{"compound": "Mn1 Nb2 Ti3", "space_group": "P2_1/m, monoclinic", "method": "r2SCAN + SOC", "Mn orbital moment for magnetization along [1 0 −0.28] [μ_B]": 0.004, "Mn orbital moment for magnetization along [0.57 0 1] [μ_B]": 0.007}
{"compound": "tungsten dioxide", "space_group": "P4_2/mnm, tetragonal", "method": "r²SCAN", "molecular-field ordering temperature [K]": 528, "Weiss constant θ [K]": 525}
{"compound": "MgUB2O7", "space_group": "Pbcm", "system": "at 300 K", "method": "r²SCAN", "Γ_4ph as a percentage of Γ_total for heat-carrying phonons": 9, "coherence contribution to lattice thermal conductivity in percent": 10}
{"compound": "Ca1 Mn1 O12 P3 Ti1", "space_group": "Cc, monoclinic", "system": "at a temperature of 300 K", "method": "r2SCAN+U", "κ-weighted median phonon speed [km/s]": 2.7}
{"compound": "Au1 Ga1 Mn4 N2", "space_group": "P-6m2, hexagonal", "method": "r²SCAN", "quadrupole asymmetry parameter for nitrogen": 0.47}
{"compound": "Pt–Ga2AsSb(001) interface", "method": "r2SCAN with HSE06 band edges", "remark": "this method failed a lab check: a barrier's change between two contacts on one III–V crystal; this method failed a lab check: a barrier's change between two nitrides or other such compounds on Si or Ge", "Schottky barrier height for electrons [eV]": 0.25, "Schottky barrier height for holes [eV]": 0.16}
{"compound": "scandium fluoride", "space_group": "Pm-3m, cubic", "system": "titanium incorporated on the scandium sublattice, Δμ at the growth limit of lowest defect ΔHf", "method": "r2SCAN with HSE06 band edges", "charge-state 0 formation energy (EF at the VB maximum) [eV]": 0.09}
{"compound": "hexagonal antiperovskite Ba3SbN", "system": "nitrogen-site vacancy", "method": "r2SCAN+rVV10 with HSE06 band edges", "remark": "further charges may be stable", "300 K emission peak width (FWHM) for capture of a CBM electron by the +3 charge state [eV]": 0.35}
{"compound": "SrRhAsO6", "space_group": "P312", "method": "r2SCAN shifted to the HSE06 gap", "direct-transition absorption coefficient α(589 nm) [per μm]": 14}
{"compound": "SrAu2ZnAl", "space_group": "I-4m2", "method": "r²SCAN", "magnitude of e²qQ/h at the Au site [MHz]": 124, "maximum gold nuclear quadrupole resonance (NQR) frequency [MHz]": 63.3}
{"compound": "Ag2MgGeO4", "space_group": "I-4", "system": "Ge on Mg's site, in equilibrium with the phases into which the crystal would decompose", "method": "r2SCAN with HSE06 band edges", "remark": "further charges may be stable", "formation energy with the Fermi level at midgap [eV]": 0.43}
{"compound": "BaSi2O5", "space_group": "Pnma", "system": "interstitial O, in the growth that favours it most", "method": "r2SCAN with HSE06 band edges", "charge-state +2 formation energy (EF at the VB maximum) [eV]": 0.84}
{"compound": "Al4 Ba1 O7", "space_group": "C2/c, monoclinic", "method": "r²SCAN", "valence-band Fröhlich constant": 10.4}
{"compound": "Ag1 Cu1 F6 Zn1", "space_group": "P-31c, trigonal", "system": "at a temperature of 300 K", "method": "r²SCAN", "cutoff frequency for 50% of the phonon heat transport in 100 nm grains [cm^-1]": 57, "cutoff frequency for 90% of the phonon heat transport in 100 nm grains [cm^-1]": 166}
{"compound": "As2 Fe1 Ni1 Sr1", "space_group": "I-4m2, tetragonal", "method": "r2SCAN + SOC", "μ_orb of Fe (spins ∥ c) [μ_B]": 0.046, "orbital moment μL of Fe with magnetisation parallel to [110] [μ_B]": 0.065, "orbital moment μL of Ni with magnetisation parallel to [110] [μ_B]": -0.006}
{"compound": "Hf1 Ir1 Rh2", "space_group": "P4/mmm, tetragonal", "method": "r²SCAN", "hafnium electric field gradient (Vzz) [×10²¹ V/m²]": 4.00, "magnitude of e²qQ/h at the Hf site [MHz]": 326, "maximum hafnium nuclear quadrupole resonance (NQR) frequency [MHz]": 69.8}